First-principles data

When Pb substituting for Al in Pt2CuAl (space group P4/mmm) (1 in 8) is calculated with LDA, the unit-cell edge length a is 3.926 Å, the lattice parameter c is 3.528 Å, the mean dopant-site bond length (CN = 12) is 2.764 Å and the change in cell volume per atom is 2.411 %.
When As substituting for N in rock-salt TiN (space group Fm-3m) (1 in 16) is calculated with GGA-PBEsol, the unit-cell edge length a is 4.275 Å, the mean dopant-site bond length (CN = 6) is 2.327 Å and the change in cell volume per atom is 4.989 %.
We ran GGA-PBEsol on Mg substituting for Au in Au (space group Im-3m) (1 in 32) and found that its unit-cell edge length a is 3.240 Å, its mean dopant-site bond length (CN = 8) is 2.792 Å and its change in cell volume per atom is -0.087 %.
We ran GGA-PBEsol on a Mn-for-Cr substitution in CrTiN₂ (space group P4/mmm) (1 out of 8) and found that its unit-cell edge length a is 2.939 Å, its lattice parameter c is 4.134 Å, its mean dopant-site bond length (CN = 6) is 2.080 Å and its change in cell volume per atom is -0.092 %.